| crystal | case | theory | remark | E_HOMO − E_HOMO(polar Pca2_1 film), anion-aligned [eV] | ΔE_C relative to the polar Pca21 film (aligned at the anions) [eV] |
|---|---|---|---|---|---|
| monoclinic HfO2, space group P21/c, doped with gadolinium (6.25% of cation sites) and containing 1.56% compensating oxygen vacancies | clamped to the polar phase's (111) plane at +2% biaxial strain, in its own lowest orientation, one quasi-random Hf30Gd2O63 cell | HSE06 on r2SCAN+rVV10 geometries | not checked against measurements; 4f levels left out | -0.13 | 0.23 |